Calculated properties

Formula, Case, Method, Remark, Result
"N2O on (2×1) Si0.5Ge0.5(100) with the dimer dangling bonds saturated by chlorine, one Cl per dimer atom", "non-dissociative adsorption, θ = 0.82 nm⁻²", r2SCAN+rVV10, "one random arrangement of the alloy; at best metastable, as a reacted form is lower in r2SCAN+rVV10", "total Bader charge summed over the adsorbate atoms, net of nuclear charge -0.04 e; vacuum-level change caused by the adsorbate 0.03 eV"
"HfO2 (polar orthorhombic, No. 29) doped with Sr and Mo on 3.12% and 3.12% of the cation sites respectively", "0 GPa, one Hf30SrMoO64 quasirandom supercell, spatially uniform +P to −P switching, tetragonal pathway", r2SCAN meta-GGA, not checked against measurements, "ΔE(reversed − initial), same dopant site occupancy -7.6 meV per formula unit; P_s along c (ΔP/2) 50.1 μC cm⁻²"
oxygen vacancy in amorphous In–Ga–O (In:Ga = 3:1), -, DD-PBE0, a learned potential made the glass; not checked against measurements; only 11 of 32 sites gave a value; in r2SCAN it would probably ionise first at most sites; a larger cell would probably lower r2SCAN's barrier at most sites, "site-to-site spread (SD) of the lowest single-jump vacancy barrier, q = 0 0.70 eV"
"GaS multilayer of 3 layers with stacking sequence AbbA, CaaC, AbbA", "atomic planes listed from the bottom, A/B/C for anions and a/b/c for cations", rev-vdW-DF2, not checked against measurements; this method probably binds layers somewhat too strongly, binding energy per interface between layers 15.86 meV/Å^2
reaction Al(CH3CH(CH2)CH3)2(Me-amd)* → Al(CH3CH(CH2)CH3)2* + Me-amd* on Al-terminated NiAl(100), "Me-amd: N,N'-dimethylacetamidinate", harmonic transition-state theory on optB88-vdW//rev-vdW-DF2, the same calculation in rev-vdW-DF2 missed its lab check on barriers, "log10(k_1/s⁻¹), forward step, T = 200 °C 9.0; log10(k_1/s⁻¹), forward step, T = 300 °C 9.9; log10(k_1/s⁻¹), forward step, T = 400 °C 10.5; lg(k_rev/s⁻¹) at 300 °C, site-normalised, unit coverages 6.3; log₁₀ of the surface reaction probability per collision from the gas phase at 300 °C 0.0"
α-cristobalite SiO2(101) with 2.4 OSiMe3 and 2.4 OH per nm², "Ta atom (bonded to 5 F, and to O of the surface) of intact adsorbed TaF5, coverage 0.61 per nm²", HSE06 ΔSCF on r2SCAN+rVV10 geometries, "not checked against measurements; one of several forms of this termination; less sure, as electrons probably drifted into a level that the hole pulls down; less sure for a transition metal in a compound", Ta 4f7/2 binding energy shift relative to Ta bonded to 5 F in gas-phase TaF5 -2.18 eV
hexagonal GeO2, "Hf-on-Ge substitution, charge 0, atom: O with 1 Ge at 1.73 Å and 1 Hf at 1.94 Å, 1.9 Å from the defect", HSE06 ΔSCF on r2SCAN geometries, such values missed their lab check, ΔBE(O 1s) vs. defect-free bulk -0.70 eV
gas-phase reaction In(CF3)Cl2 → In(CF3)Cl + Cl, -, a collision-limit estimate on r2SCAN-D4//PBE0-D3(BJ), not checked against measurements, upper limit of log10 k∞ (k∞ in s⁻¹) at 200 °C -22.2; upper limit of log10 k∞ (k∞ in s⁻¹) at 300 °C -15.3; upper limit of log10 k∞ (k∞ in s⁻¹) at 400 °C -10.5